First-principles data

With PBE+D3(BJ), we obtain for a neutral vacancy on the zirconium sublattice in ZrTe2 (P-3m1) (27-atom cell) an electronic density of states near the Fermi level (within about 0.4 eV) of 0.366 states/eV per atom.

Calculations on a bismuth substitutional on tellurium (site 1 of 4) in Ti3MoSe4Te4 (P3m1) (25% Bi) with LDA yield an electronic density of states near the Fermi level (within about 0.4 eV) of 0.597 states/eV per atom.

Calculations on the neutral zirconium self-interstitial in ordered Zr0.5Ti0.5Si2 (Amm2) (30-atom cell) with GGA-PBEsol yield an electronic density of states near the Fermi level (within about 0.4 eV) of 0.416 states/eV per atom.

Calculations on a neutral W vacancy in TaWS4 (P-3m1) (36-atom cell) with LDA yield an electronic density of states near the Fermi level (within about 0.4 eV) of 0.381 states/eV per atom.

Calculations on TiTaSi4 (C2) with r²SCAN+SOC yield an electronic density of states near the Fermi level (within about 0.4 eV) of 0.389 states/eV per atom.

Calculations on Au2CuIn (P4/mmm) (under +1% of biaxial strain in the (001) plane) with PW91 yield an electronic density of states near the Fermi level (within about 0.4 eV) of 0.292 states/eV per atom.

Calculations on neutral antisite germanium on the silicon sublattice in WGeSi (I4mm) (27-atom cell) with GGA-PBEsol yield an electronic density of states near the Fermi level (within about 0.4 eV) of 0.204 states/eV per atom.

With optB88-vdW, we obtain for a neutral S vacancy (site 2 of 3) in TaMoS3Se (P3m1) (24-atom cell) an electronic density of states near the Fermi level (within about 0.4 eV) of 0.426 states/eV per atom.

With PBE+D3(BJ), we obtain for a neutral vacancy on the selenium sublattice in PtSSe (P21/m) (24-atom cell) (remark: doubtful: the average over energy may be far from the value at the Fermi level itself, and can even change the other way) an electronic density of states near the Fermi level (within about 0.4 eV) of 0.276 states/eV per atom.

Calculations on neutral antisite yttrium on the indium sublattice in Y3InP4 (Pm-3m) (32-atom cell) with LAK yield an electronic density of states near the Fermi level (within about 0.4 eV) of 0.063 states/eV per atom.

Calculations on Fe (Fm-3m) with r²SCAN (remark: doubtful) yield an electronic density of states near the Fermi level (within about 0.4 eV) of 1.575 states/eV per atom.

Calculations on TiNbCo6 (P4/mmm) with GGA-PBEsol yield an electronic density of states near the Fermi level (within about 0.4 eV) of 1.270 states/eV per atom.